Simulation summary

BiIr2O6 [P-31m, trigonal]; DFT (r2SCAN); average surface energy of the equilibrium crystal shape: 0.895 J/m^2; degree of flatness of the equilibrium particle shape: 1.84; elongation of the equilibrium crystal shape: 1; energy of formation for a particle 5 nanometres in size: -0.846 eV/atom
scheelite-type PbWO4, face: (0 0 1); DFT (r2SCAN); average surface energy of the equilibrium crystal shape: 0.34 J/m^2; Wulff area ratio A_{hkl}/A_total for the dominant form: 47 %; degree of flatness of the equilibrium particle shape: 1; elongation of the equilibrium crystal shape: 1.02; equilibrium morphology sphericity: 0.92; energy of formation for a particle 5 nanometres in size: -2.043 eV/atom
AgHg2AlTe4 [I-42m, tetragonal], face: (0 0 1); DFT (r2SCAN); average surface energy of the equilibrium crystal shape: 0.19 J/m^2; Wulff area ratio A_{hkl}/A_total for the dominant form: 48 %; degree of flatness of the equilibrium particle shape: 1.57; elongation of the equilibrium crystal shape: 1; equilibrium morphology sphericity: 0.88; energy of formation for a particle 5 nanometres in size: -0.262 eV/atom
TiMoN2 [P6_3/mmc, hexagonal]; DFT (r2SCAN); average surface energy of the equilibrium crystal shape: 1.176 J/m^2; Wulff area ratio A_{hkl}/A_total for the dominant form: 35 %; degree of flatness of the equilibrium particle shape: 1; elongation of the equilibrium crystal shape: 1.18; equilibrium morphology sphericity: 0.95; energy of formation for a particle 5 nanometres in size: -0.951 eV/atom
WRh7 [C2/m]; DFT (r2SCAN); average surface energy of the equilibrium crystal shape: 2.42 J/m^2; Wulff area ratio A_{hkl}/A_total for the dominant form: 33 %; degree of flatness of the equilibrium particle shape: 1.03; elongation of the equilibrium crystal shape: 1.01; equilibrium morphology sphericity: 0.93; energy of formation for a particle 5 nanometres in size: 0.164 eV/atom